vdW-DF predicts that CsBaIrH6 (space group F-43m, cubic) has a lowest optical phonon at the zone centre (negative if imaginary) of 68.62 cm⁻¹.

r2SCAN+rVV10 gives the (001) surface of MnPt3Cu (space group Cmcm) (7.7 Å film) (remark: not the ground state) a magnetic moment of 0.9 μB/atom.

r²SCAN gives the neutral hafnium vacancy (VHf) in Hf2ZrCo9 (space group C2/m, monoclinic) (calculated in a cell of 36 atoms) a density of states within about 0.4 eV of the Fermi level of 0.969 states/eV per atom, a spin polarisation near the Fermi level of -49.65 %, a net spin moment of the cell of 35.87 μB and a largest spin moment on one atom of 1.734 μB.

mBEEF gives BaAsP2 (space group P-1) a hole mass (harmonic mean over directions) of 0.886 m_e and an energy of mixing from BaP3 and BaAs3 in the C2/m structure of 15.72 meV/atom.

PBE0 gives HgZn4SeS3Te (space group Pm, monoclinic) (remark: doubtful: it includes the strain energy of another functional's geometry) an energy of mixing from HgZn4Se4Te and HgZn4S4Te in the R3m structure of 7.325 meV/atom.

BEEF-vdW predicts that a (110) surface slab of AuAg4 (thickness ≈ 9 Å, indexed as {210} in the underlying cubic cell, Cu substituted for the outermost Ag) (remark: doubtful) has a density of states within about 0.2 eV of the Fermi level of 0.313 states/eV per atom.

GGA-PBEsol gives copper on the zinc site (CuZn) (site 1 of 2) in Cd2Zn3O5 (space group Imm2, orthorhombic) (site fraction 1/9) a net spin moment of the cell of 1.042 μB and a largest spin moment on one atom of 0.560 μB.

r²SCAN predicts that C substituting for N (site 2 of 4) in TaNb4V2N7 (space group P-6m2) (3.57% C) (remark: doubtful: the moment doesn't fit the electron count, so bands are partly filled on this k-mesh) has a net spin moment of the cell of 0.523 μB and a largest spin moment on one atom of 0.025 μB.